Calculated properties

We ran PBEsol on a neutral Ti vacancy (site 1 of 2) in BaSrTi2O6 (Cm) (30-atom cell, from the pure elements) and found that its E_f is 15.01 eV. We ran MEAM (force field) on a neutral lattice vacancy (Vac_{Zr}) in hcp Zr (36-atom supercell, referenced to the pure elements) and found that its E_f is 2.13 eV. In the lab, Zr (β (bcc), Im-3m) shows a vacancy formation energy of 1.75 eV. We ran PBEsol on a neutral Al vacancy defect (Vac_{Al}) in cubic Y3AlN4 (P-43m, #215) (32-atom supercell, referenced to the pure elements) (remark: doubtful) and found that its E_f is 6.74 eV. When a neutral Sb vacancy defect (Vac_{Sb}) (3-fold site) in a sheet of Sb2Se3 (Se-rich environment, 30 atoms per supercell) is calculated with PBE, the E_f is 1.47 eV.